| compound | case | method | remark | isotropic ²⁹Si hyperfine parameter A_iso [MHz] | ²⁹Si dipolar hyperfine coupling T (A∥ = a_iso + 2T) [MHz] |
|---|---|---|---|---|---|
| 4H-silicon carbide | carbon antisite on the silicon site next to a nitrogen dopant on a carbon site (CSi–NC), 4H polytype, charge 0, spin 1/2, on the hexagonal site of C and the quasi-cubic site of Si, about Cs symmetry, nucleus: Si with 4 C at 1.88 to 1.91 Å, 2.66 Å from the atom with the most spin | DD-PBE0 on HSE06 geometries | the isotropic part lacks core polarization | -56.1 | -3.77 |